Calculated properties

ωB97X-D3(BJ) (ωB97X-V for some structures) predicts that ReCl5 + (CH3)3CNH2 → Re((CH3)3CNH)Cl4 + HCl (protonolysis, gas phase) has an activation entropy at 298 K and 1 bar (from separated reactants, triplet path) of -176.8 J/(mol K) and a zero-point contribution to the activation enthalpy (from separated reactants, triplet path) of -11.8 kJ/mol.
r²SCAN ΔSCF on r²SCAN+rVV10 geometries predicts that a C atom (in a molecule with no bond to the surface; bonded to 2 C and Si) of intact adsorbed SiPh(OMe)3 on α-cristobalite SiO2(101) with OSiMe3 and OH coverages of 2.4 and 2.4 nm⁻² (0.61 nm⁻² coverage) (remark: its lab check passed, but had no case like this; one of several forms of this termination) has a core-level C 1s binding energy (from the vacuum level of the adsorbate-free surface, calibrated to one measured line) of 289.38 eV.
harmonic transition-state theory on r²SCAN+rVV10//rev-vdW-DF2 gives the reaction SiI* + H* → HI* + Si* on Si-terminated TaSi2(10-12) precovered with 7.9 Si per nm² (lateral cell area: 1.53 nm²) (remark: the same calculation in rev-vdW-DF2 missed its lab check on clean surfaces' barriers) a log10 of the backward rate constant in s⁻¹ (300 °C, per site at unit coverages) of 11.8.
r²SCAN gives an O atom (bonded to 3 In; 3.32 Å from the defect) at an O vacancy holding two H (charge +2; as one H on metal and a hydroxyl; the missing O was bonded to 2 In and 2 Ga; nearest metals Ga at 1.8 Å, In at 2.4 Å, Ga at 2.4 Å, In at 2.4 Å and Ga at 3.4 Å) in amorphous ternary oxide containing indium and gallium in a mole ratio of 3 to 1 (remark: such values missed their lab check; a learned potential made the glass; the sign means little, as η is near 1) a quadrupole coupling C_Q of ¹⁷O of 3.84 MHz and a field-gradient asymmetry η of 0.93.
HSE gives Sc on Hf's site next to W on Hf's site in monoclinic HfO2 [P21/c] (charge -1, spin 1, about C1 symmetry, nucleus: Sc with 7 O at 2.07 to 2.35 Å, part of the defect, 3.25 Å from the atom with the most spin) (remark: transition-metal guests' couplings missed their lab check) a principal ⁴⁵Sc hyperfine value (smallest in size) of 2.84 MHz, a principal ⁴⁵Sc hyperfine value (middle in size) of 3.18 MHz, a principal ⁴⁵Sc hyperfine value (largest in size) of 4.81 MHz and a core-polarization part of the isotropic ⁴⁵Sc hyperfine coupling of -0.19 MHz.
r²SCAN predicts that an O atom (bonded to 2 In and 1 Ga; 3.37 Å from the defect) at an O vacancy holding two H (charge 0; as two H on metals; the missing O was bonded to 2 In and 2 Ga; nearest metals Ga at 2.0 Å, Ga at 2.0 Å, In at 2.6 Å, In at 2.6 Å and Ga at 3.5 Å) in amorphous ternary oxide containing indium and gallium in a mole ratio of 2 to 1 (remark: not checked against measurements; a learned potential made the glass; with the core hole its sign may differ) has an initial-state O 1s binding-energy shift (relative to its element's mean in the defect-free film) of -0.71 eV and an initial-state O 1s binding-energy shift (relative to the same atom without the defect) of 0.00 eV.
rev-vdW-DF2//r²SCAN+rVV10 predicts that the reaction Pd(NMe2)* + Cl* → Pd vacancy + PdCl(NMe2)(g) at a top Pd atom (originally bonded to 4 Cl) on α-PdCl2(110) (1.55 nm² cell) (remark: not checked against measurements; another spin state is close in energy) has a desorption energy of the etch product of 4.90 eV.
rev-vdW-DF2 gives AbC AcB-stacked HfSSe on ZrS2, with HfSSe ordered Se-Hf-S from the bottom (registry given bottom first, anions in caps, strained to a shared lattice constant a) (remark: not checked against measurements; sensitive to the choice of valence shells) an interlayer spacing between the facing atomic planes of 3.043 Å.